CdMg3O5Zn (space group No. 1); PBEsol (remark: doubtful); m_h* (harmonic average over directions) 1.076 m₀
C2LiN2Na (space group No. 26); HSE06; theoretical band-gap energy 7.45 eV